Calculated properties

HfZrAg(1 1 0) surface (P4/mmm), slab thickness = 4.5 Å by HSE06 => work function 3.9 eV
Na₂CdCl₄ (Cmmm) by SCAN+rVV10 => volume 24 Å³/atom
CdI2-type nickel dioxide by PBEsol+DMFT => largest lasting moment of a d shell in the paramagnet 0.031 μB, largest instantaneous moment of a d shell 1.191 μB
Ag₅In₂Sn (Pmmm) by LDA => density of states within about 0.4 eV of the Fermi level 0.339 states/eV per atom